DFT results

NbV2Au3 in P4/mmm / MACE-MPA-0 (machine-learned potential) / single-crystal elastic constant C44: 100.5 GPa / VRH Poisson's ratio: 0.329 / longitudinal acoustic velocity (polycrystalline average): 4.326 km s⁻¹ / isotropic aggregate V_S: 2.185 km s⁻¹ / Debye temperature (elastic): 286.6 K
Ti4GaB2S in P-6m2 / MACE-MPA-0 (machine-learned potential) / single-crystal elastic constant C44: 98.59 GPa / VRH Poisson's ratio: 0.247 / longitudinal acoustic velocity (polycrystalline average): 7.173 km s⁻¹ / isotropic aggregate V_S: 4.157 km s⁻¹ / Debye temperature (elastic): 571.7 K
ZrNi2Cu3 in P6/mmm / PET-OMat-S (machine-learned potential) / single-crystal elastic constant C44: 56.38 GPa / VRH Poisson's ratio: 0.316 / longitudinal acoustic velocity (polycrystalline average): 5.305 km s⁻¹ / isotropic aggregate V_S: 2.751 km s⁻¹ / Debye temperature (elastic): 385.8 K
TiTa2Al4 in I4/mmm / HSE06 / single-crystal elastic constant C44: 94.22 GPa / VRH Poisson's ratio: 0.225 / longitudinal acoustic velocity (polycrystalline average): 6.074 km s⁻¹ / isotropic aggregate V_S: 3.617 km s⁻¹ / Debye temperature (elastic): 464.2 K